DFT results

crystal & symmetry & case & functional & remark & result \\
\hline
Σ3 (55-1)/(117)[1-10] asymmetric tilt grain boundary in fcc Cu & - & uniaxial tensile strain along the GB normal, no Poisson contraction, 0 K, 53-site bicrystal, narrowest width 2.5 Å, GB separation 13 Å, cutoff energy 450 eV & RPBE & not checked against measurements; usually a few % past an instability & peak normal stress σ_max in an ab initio tensile test 11.8 GPa \\
AsGa & F4̄3m & ordered alloy with Se on 1 of 8 As sites, neutral Ga₈As₇Se supercell, space group F4̄3m, uniaxial tension along [111], all other stress components relaxed & HSE06 on r2SCAN geometries & not checked against measurements; a rough estimate, from a coarse k-mesh; earlier instabilities weren't tested & ideal tensile strength estimated at the r2SCAN peak strain 9.87 GPa \\